Computed values

Task: estimate the RPBE ΔSCF on r2SCAN+rVV10 geometries result for a surface Mo atom (bonded to H and 10 Mo, and to C and Hf of the adsorbate; 0.2 Å above the adsorbate-free surface's top heavy atom) beside reacted Hf(MeCp)2Me(OMe) (rearranged) on clean (110) surface of molybdenum (coverage 0.65 × 10¹⁴ cm⁻²) (remark: its lab check passed, but had no case like this; other products may be lower).
Answer: binding energy of the Mo 3d5/2 photoemission line (zero at the Fermi level, calibrated using one measured line) 227.75 eV and Mo 3d5/2 chemical shift referenced to the substrate's own Mo 3d5/2 line -0.14 eV